formula & symmetry & system & method & remark & enthalpy of formation [eV atom⁻¹] \\
\hline
Sn$_{7}$Ge$_{2}$Si$_{5}$ & R3m & - & BEEF-vdW & doubtful: it includes the strain energy of another functional's geometry & 0.2 \\
Zn$_{3}$Nb$_{4}$ & P6/mmm & - & hybrid DFT (HSE06) & - & -0.1 \\
Al$_{2}$In$_{4}$NAs$_{5}$ & P3m1 & - & DFT (r2SCAN) & - & -0.4 \\
InAgSr$_{6}$ & I4/mmm & - & MACE-MPA-0 (machine-learned potential) & - & -0.2 \\
CeIrAl4Ge2 & P4/mmm & - & mBEEF & doubtful & -0.7 \\
TiSi$_{2}$C$_{3}$ & P3m1 & - & rev-vdW-DF2 & - & 0.4 \\
ReW$_{8}$ & I4/mmm & - & DFT (LDA) & - & 0.0 \\
Y$_{6}$CSb$_{2}$S$_{3}$ & C2/m & - & SG4 & - & -1.4 \\
Ta$_{4}$Te$_{5}$S$_{3}$ & Cm & - & hybrid DFT (HSE06) & doubtful: it includes the strain energy of another functional's geometry & -0.7 \\
WPt4 & I4/m & - & DFT (LDA) & doubtful: it includes the strain energy of another functional's geometry & -0.3 \\
In$_{2}$TlCsICl$_{3}$ & P1 & P1 ordering, 45% unlike pairs & DFT (PBEsol) & - & -1.1 \\
Y$_{4}$PSe$_{2}$S & P2/m & - & DFT (r2SCAN) & - & -2.1 \\
CuYSi & P4/nmm & - & PET-OMat-S (machine-learned potential) & - & -0.6 \\
Pd2NiSn4 & C2/m & - & optPBE-vdW & - & -0.3 \\
NiIrSi & P4/nmm & - & DFT (r2SCAN) & - & -0.5 \\
In2Al6As7P & P3m1 & - & hybrid DFT (HSE06) & doubtful: it includes the strain energy of another functional's geometry & -0.6 \\